DFT results

## In2S5Zn2 in R3m, substitutional phosphorus impurity at the sulfur site (next to 1 Zn), 1/20 substitution
r2SCAN+D3(BJ) results
remark: doubtful: the moment doesn't fit the electron count, so bands are partly filled on this k-mesh
net magnetic moment of the simulation cell (spin only): 0.556 μ_B
largest atomic spin magnetic moment: 0.150 μ_B

## Zr4GaSnC2 in P-6m2
HSE06 results
theoretical band gap Eg: 0.00 eV

## ordered La2Y2Sn0.5Ge1.5O in Amm2
GAM results
theoretical band gap Eg: 0.00 eV

## AgCu3Zn4 in P4/mmm, neutral missing zinc atom, supercell of 32 atoms
PBEsol results
N(E) within ~0.4 eV of EF: 0.267 states/eV per atom

## AsBa2GePt6 (11-20) surface in R-3m, 10.0 Å slab
PBEsol results
theoretical band gap Eg: 0.00 eV

## ordered CdS0.2Se0.6Te0.2 in R3m
Stillinger-Weber (force field) results
remark: without LO-TO splitting
highest phonon wavenumber at q = 0 (without LO–TO splitting): 352 cm-1

## RhCoCu2Al6 in P3m1, Ge substituting for Al (next to 6 Al, 1 Co, 1 Cu and 3 Rh), 1 in 18
PBEsol results
N(E) within ~0.4 eV of EF: 0.311 states/eV per atom

## stannite CdCu2SiTe4 in I-42m, substitutional chromium impurity at the cadmium site, 1/4 substitution
r2SCAN results
substitution energy E_sub: 0.85 eV